Within r²SCAN, the (0 1 1) surface of orthorhombic VCr₂Ga (space group Ama2, no. 40) (terminated by half a plane of Cr over Cr₂Ga) is found to have a WF of 4.17 eV. Within r²SCAN, the (1 0 1) surface of tetragonal Ta₅B₂P (space group I4/mcm, no. 140) (terminated by half a plane of P over Ta) is found to have a WF of 4.09 eV. The (1 1 0) surface of orthorhombic Sc₄AsTe₃ (space group Cmmm, no. 65) (terminated by half a plane of Te over 2 Sc) was studied in r²SCAN, where its WF equals 4.54 eV. Within r²SCAN+rVV10, the (1 1 0) surface of tetragonal BaSr₂SnO (space group P4/mmm, no. 123) (terminated by half a plane of Sr over BaSnO) is found to have a WF of 1.95 eV. The (1 1 0) surface of tetragonal CrMn₂GeC (space group I4/mcm, no. 140) (terminated by Mn over Cr₂C₂) was studied in r²SCAN, where its WF equals 4.42 eV. Within r²SCAN, the (1 1 0) surface of orthorhombic NbReSi (space group Ima2, no. 46) (terminated by Re over Nb and ReSi) is found to have a WF of 4.22 eV. The (101̄0) surface of trigonal Sr₂Ni₃CuSi₂ (space group P3m1, no. 156) (terminated by half a plane of SrNiCu over SrNi₂) was studied in r²SCAN, where its WF equals 3.09 eV. The (1 0 1) surface of tetragonal Hf₄FeCo (space group I422, no. 97) (terminated by Hf over Fe) was studied in r²SCAN, where its WF equals 3.86 eV. The (1 0 0) surface of C15 CaPt₂ (terminated by half a plane of Pt over Ca) was studied in r²SCAN, where its WF equals 3.70 eV. The (1 1 0) surface of cubic SrMn₇O₁₂ (terminated by 2 O over O) was studied in r²SCAN, where its WF equals 5.10 eV. Within r²SCAN, the (100) surface of ZrCo4Zn (space group F-43m) (ending in 2 Co over Zr) is found to have a WF of 4.30 eV. The (0 0 1) surface of orthorhombic La₂RhCuZn₄ (space group Amm2, no. 38) (terminated by La over 2 Zn and Cu) was studied in r²SCAN, where its WF equals 2.55 eV. The (11-20) surface of Zr6CuBi2 (space group P-62m) (ending in Zr over 2 Zr) was studied in r²SCAN, where its WF equals 3.67 eV. Within r²SCAN, the (101) surface of Sc3Ni2Si4 (space group Pnma) (ending in Sc over Sc and ScSi) is found to have a WF of 2.98 eV. Within r²SCAN, the (1 1 1) surface of cubic MnCu₄Sn (space group F4̄3m, no. 216) (terminated by Sn over Cu) is found to have a WF of 4.72 eV. Within r²SCAN+rVV10, the (1 0 1̄) surface of monoclinic Ge₃SbSe₆ (space group P2₁/m, no. 11) (terminated by Se over Ge) is found to have a WF of 5.03 eV.